GaInO4Zn [P2/m, #10], F(i)–F(i) complex, row-ordered Ga/Zn, charge state 0, at the O site coordinated by 2 Ga (1.89–1.90 Å) and 2 Zn (1.99–2.34 Å)
functional: DFT (r2SCAN)
remark: such values missed their lab check
initial-state O 1s core-level shift ΔEB with respect to the perfect crystal for the atom at 1.6 Å from the defect centre: 1.61 eV
initial-state O 1s core-level shift ΔEB with respect to the perfect crystal for the atom at 2.6 Å from the defect centre: -0.01 eV
initial-state O 1s core-level shift ΔEB with respect to the perfect crystal for the atom at 2.9 Å from the defect centre: 1.80 eV
initial-state O 1s core-level shift ΔEB with respect to the perfect crystal for the atom at 3.0 Å from the defect centre: 0.18 eV
initial-state O 1s ΔBE referenced to the defect-free host (1 atom, distance to defect center 3.1 Å, algebraic minimum over 2 nonequivalent sites at that distance): -0.13 eV
O 1s BE(defective) − BE(pristine), initial state only, single atom, higher-valued of 2 kinds of site at 3.1 Å from the defect centre: 0.07 eV

MeSO3H adsorbed on amorphous Si3N4 with 4.3 NH2 and 4.3 NH per nm², coverage 0.86 per nm², reacted: split into CH3SO3 (on Si) and H (on N), 1 O-H bond opened
functional: RPBE-D3//r2SCAN+rVV10
remark: not checked against measurements; one small patch, and a learned potential made the glass; the surface is metastable, as it has a lower form; other products may be lower
ΔE_ads, reactive, from the gas phase (exothermic < 0): -2.00 eV

a-InGaZnO (In:Ga:Zn = 1:1:4), O atom (neighbours Ga at 1.86 Å (which has 4 O), Ga at 1.87 Å (4 O), Zn at 1.89 Å (4 O)), non-defective cell, melt-quench realization 3
functional: HSE06 ΔSCF on r2SCAN geometries
remark: not checked against measurements; a learned potential made the glass
ΔBE(O 1s) relative to the O mean in the defect-free film: 0.81 eV

CuAu-I ordered In0.5Ga0.5As [P-4m2, #115], Si(Ga), In and Ga in alternate (001) planes (the real alloy is mostly random), charge +1, atom: In with 4 As at 2.62 to 2.66 Å, 4.2 Å from the defect
functional: r2SCAN ΔSCF
remark: such values missed their lab check, which had only other elements; one k-point can split like atoms by about 0.3 eV
In 3d binding energy shift with respect to the pristine bulk: 0.25 eV
initial-state contribution to the In 3d core-level shift relative to the perfect crystal: 0.26 eV
final-state contribution to the In 3d core-level shift relative to the perfect crystal: -0.01 eV

scission of chemisorbed SiF2I into adsorbed SiF2 and adsorbed I on CsCl-type RuSi(110) with Ru/Si termination
functional: r2SCAN+rVV10//rev-vdW-DF2
remark: not checked against measurements
ΔE of reaction with adsorbates at infinite separation: -0.09 eV

SiC/Cu(111) interface with fcc Cu and a thin melt-quenched SiC layer, layer loading 43 atoms per square nanometre, mean of 2 model structures, 89 Å² cell in plane
functional: r2SCAN + Boltzmann transport
remark: this method missed its lab check; a learned potential made the layer
surface diffuseness 1 − p (0 = fully specular): 1.061
one surface's contribution to (ρ − ρ0)d in a thick film: 12.38 μΩ cm nm

gaseous PtO3, name: platinum trioxide
functional: ωB97M-V//ωB97X-D3(BJ)
remark: the double hybrid and the other functionals disagree; spin-contaminated
adiabatic ionization energy: 10.95 eV

monoclinic HfO2 [P21/c, #14], Rh(i), charge +3, atom: Hf with 7 O at 2.03 to 2.29 Å and 1 Rh at 2.59 Å, 2.6 Å from the defect
functional: HSE06 ΔSCF on r2SCAN geometries
remark: such values missed their lab check, which had only other elements; the frozen core may make Hf's shifts 10 to 20% too large
Hf 4f binding energy shift with respect to the pristine bulk: 0.55 eV

diamond cubic Si, Nb(i), charge 0, spin 1/2, about C3v symmetry, nucleus: Nb with 10 Si at 2.45 to 2.81 Å, part of the defect and with the most spin
functional: hybrid DFT (HSE06)
remark: sensitive to the k-mesh
local spin population from Voronoi analysis: 0.424 electrons
s-orbital spin population in the atom's PAW sphere: 0.003 electrons
integrated p spin density inside the atomic PAW sphere: 0.003 electrons
d-orbital spin population in the atom's PAW sphere: 0.357 electrons

interstitial Cl in amorphous In-Ga-Zn oxide (In:Ga:Zn = 1:3:6), at a site where it rests at charge -1 as a chloride ion, with Cl bonded to Zn at 2.28 Å, Zn at 2.34 Å, Fermi level at the conduction band minimum, against ½Cl2
functional: hybrid DFT (HSE06)
remark: a learned potential made the glass; not checked against measurements; one site in one model
E_f (q = -1): -0.86 eV

MgO [Fm-3m, #225], Vac(Mg)–Vac(Mg) complex, lowest-energy configuration for each charge state
functional: HSEsol
remark: the pair may not be bound; not checked against measurements
trap level Et − Ev (3-/2-): 2.00 eV
pressure coefficient of the (-2/-3) charge transition level with respect to the valence band edge: 23 meV/GPa
shift per unit pressure of the (-2/-3) trap depth measured from the conduction band edge, EC − ET: 41 meV/GPa

cubic O3Y2 [Ia-3, #206], Vac(Y)–N(O) complex, lowest-energy configuration for each charge state
functional: DFT (r2SCAN)
remark: not checked against measurements
defect relaxation volume in charge state +1 at EF = E_VBM: -0.3 Å^3
relaxation volume at charge +1, Fermi level at the bottom of the conduction band: 4.1 Å^3

gas-phase dissociative ionization e⁻ + MoO2EtCl → MoO2Cl⁺ + C2H5 + 2 e⁻
functional: ωB97M-V//ωB97X-D3(BJ)
remark: not checked against measurements
thermochemical reaction threshold ΔE(0 K): 12.22 eV

(110) surface of molybdenum with a 2×1 superstructure of oxygen in threefold hollows at half-monolayer coverage, surface Mo atom (bonded to O and 10 Mo, and to C of the adsorbate; 1.1 Å below the adsorbate-free surface's top heavy atom; one of 2 alike) beside reacted GaMe3 (split into C2H6Ga (on O) and CH3 (on Mo)), θ = 0.89 nm⁻²
functional: r2SCAN on r2SCAN+rVV10 geometries
remark: other products may be lower
ground-state Bader charge of Mo: 0.57 e
atoms-in-molecules (AIM) charge on Mo with the core vacancy present and its charge counted: 0.12 e

SiH3N(CH3)2 + Al(CH3)3 → SiH2(CH3)(N(CH3)2) + AlH(CH3)2 ligand-transfer reaction in the gas phase
functional: CCSD(T)//ωB97X-D3(BJ)
remark: not checked against measurements
ΔH_rxn at 298 K: -2.5 kJ mol⁻¹

the aqueous reaction H2O2 + Zn(OH)(OZn(OH)(H2O)2)(H2O)2 → Zn(OH)(OOH)(H2O)2 + Zn(OH)2(H2O)2, undissociated molecules at 1 mol/L in pure water, no explicit solvent
functional: PBE0-D3(BJ)/SMD//B3LYP-D4
remark: checked against only a few measurements
reaction Gibbs energy ΔrG at 25 °C: 63.8 kJ mol⁻¹

AlSc [Pm-3m, #221], scandium-on-aluminum-site plus aluminum monovacancy pair
functional: DFT (r2SCAN)
remark: this method missed its lab check on diffusion in compounds; uses lower magnetic states in which it wasn't relaxed
effective defect formation energy in the stoichiometric compound at 300 °C: 1.76 eV

reaction acac* → CH3C(CH)O* + CH3CO* on Si-terminated CoSi2(111), acac: acetylacetonate
functional: rev-vdW-DF2
remark: this method missed its lab check
reaction barrier measured from the adsorbed reactant: 0.63 eV

substitutional F at the O site in amorphous In2O3, replacing O that was bonded to In at 2.05, 2.11, 2.20 and 2.23 Å, Fermi energy at the conduction band edge, with respect to ½F2 and ½O2
functional: DFT (r2SCAN)
remark: a learned potential made the glass; not checked against measurements; one site in one model; the ion has left its site, so it's more like an interstitial near a neutral vacancy; in a larger cell the conduction band may take its electrons
E_f (q = -1): 0.96 eV

tetragonal (P42/nmc) Hf0.5Zr0.5O2 with Y on 3.12% of the cation sites, Sc on 3.12% of the cation sites and compensating vacancies on 1.56% of the O sites, stress-free, one quasi-random Hf15Zr15YScO63 cell
functional: DFT (LDA)
remark: the same calculation in r2SCAN+rVV10 missed its lab check
average low-frequency dielectric constant at constant strain: 41.1
smallest eigenvalue of the static εr tensor at zero strain change: 20.8
intermediate principal static dielectric constant (strain-clamped): 49.3
maximum principal value of the clamped static dielectric tensor (constant strain): 53.1

gas-phase reaction SeH(CF3) → SeH + CF3
functional: a collision-limit estimate on r2SCAN-D4//PBE0-D3(BJ)
remark: not checked against measurements
log10 of the upper limit to the high-pressure-limit rate constant (s⁻¹) at 200 °C: -10.5
log10 of the upper limit to the high-pressure-limit rate constant (s⁻¹) at 300 °C: -5.7
log10 of the upper limit to the high-pressure-limit rate constant (s⁻¹) at 400 °C: -2.3

HfO2/In-terminated InAs(001), Hf atom (bonded to 5 O at 2.00 to 2.11 Å and 1 H at 2.13 Å; 1.9 Å into the amorphous HfO2 from the interface) in a stack
functional: HSE06 ΔSCF
remark: atoms' shifts narrowly missed their lab check; one small model of the interface; the frozen core made Hf's shifts 21% too large in test molecules
ΔBE(Hf 4f) vs. the amorphous HfO2 interior mean: -0.46 eV

bare Cu(111), ordered monolayer of the carboxylic acid C13H10O2 (R-COOH → RCOO* + ½ H2, R = biphenyl-4-yl), 4.55 molecules per nm², 2 per cell
functional: rev-vdW-DF2
remark: this kind of calculation missed its lab check
z_max(molecules) − z_max(uncoated surface), excluding H atoms: 11.2 Å

Ca3Ga5 [Cmcm, #63], crystal structure from r²SCAN, cell edges a, b, c in order of increasing length
functional: DFT (r2SCAN)
ballistic conductance per unit area across the (111) plane: 0.309 ×10¹⁵ S/m²

amorphous In-Ga oxide (In:Ga = 3:1), In atom (bonded to 5 O; to 6 O without the defect; 2.62 Å from the defect) at an O vacancy (charge 0; the missing O was bonded to 2 In and 1 Ga; nearest metals Ga at 1.6 Å, In at 2.0 Å, In at 2.6 Å, In at 2.9 Å and In at 3.7 Å)
functional: DFT (r2SCAN)
remark: not checked against measurements; a learned potential made the glass; with the core hole its sign may differ
In 1s binding energy shift in the initial-state approximation, relative to the In mean in the pristine film: 0.04 eV
In 1s binding energy shift without final-state effects, relative to the same atom in the absence of the defect: -0.05 eV

gallium zinc oxide (amorphous, 1 Ga per 1 Zn), O atom (bonded to 2 Ga and 1 Zn at 1.87 to 1.89 Å), non-defective cell, melt-quench realization 2
functional: HSE06 on r2SCAN geometries
remark: such values missed their lab check; a learned potential made the glass
C_Q(¹⁷O): 5.09 MHz

cleavage of fluorine from surface-bound AlCl3F, with AlCl3 and F both staying adsorbed, on Al3Ta(110) terminated by aluminum
functional: r2SCAN+rVV10//rev-vdW-DF2
remark: this method puts whole depositions too far uphill
ΔE of reaction with adsorbates at infinite separation: 0.19 eV

N_O defect in a-In-Ga-Zn-O with a cation ratio of In:Ga:Zn = 10:1:1, O site, pre-defect bonds to In of 2.01/2.12/2.14 Å, EF = EC, vs. ½N2 and ½O2
functional: DFT (r2SCAN)
remark: a learned potential made the glass; not checked against measurements, and a related check on crystals missed; one site in one model
E_f (q = +1): 5.14 eV
E_f (q = -1): 4.63 eV

zinc-blende Si0.5Ge0.5 [F-43m, #216], Vac(Si)–Vac(Ge) complex, an ordered alloy, charge -2, spin 1, about Cs symmetry, nucleus: Si with 3 Ge at 2.47 to 2.62 Å and 2 Si at 2.77 to 2.79 Å, 4.33 Å from the atom with the most spin
functional: DD-PBE0 on HSE06 geometries
remark: rough, as it's sensitive to the k-mesh; the isotropic part lacks core polarization
isotropic part of the ²⁹Si hyperfine tensor: -57.2 MHz
axial spin-dipolar term b of the ²⁹Si A-tensor (A∥ = a_iso + 2b): -0.44 MHz

GaSb [F-43m, #216], (111) coherent twin boundary, rotation twin, 3% tensile strain normal to the plane, including the work done against that constant stress
functional: HSE06 on r2SCAN geometries
change in electron potential energy across the fault in the direction of the cation face: -0.009 eV

clean Ru(0001) surface, tetrakis(tert-butoxo)hafnium adsorbed on a full inhibitor layer of butylphosphonic acid (bound by BuPO3H2 → PC4H10O3* + ½ H2; 5.7 per nm²), in-plane cell area 1.57 nm²
functional: transition-state theory on r2SCAN+rVV10
remark: not checked against measurements; the reference layer relaxed to a lower form; with estimated vibrations
common logarithm of k_des in s⁻¹ for the molecularly adsorbed species leaving intact at 150 °C: 11.6

1T'-TaTe2 [C2/m, #12], relaxed using the r2SCAN functional, b the shortest axis and a the longest
functional: r2SCAN + Boltzmann transport with a constant mean free path
remark: this method missed its lab check; without dispersion, so weakly bound layers or chains may lie too far apart; the bands' parts of the mean Hall coefficient nearly cancel, so unequal scattering could change even its sign; so anisotropic that a polycrystal's value can lie far from the mean
295 K Hall concentration (unsigned, from the mean Hall coefficient): 1.23 ×10²² cm⁻³
Hall mobility at 295 K normalized to a 1 nm mean free path: 1.28 cm2/V·s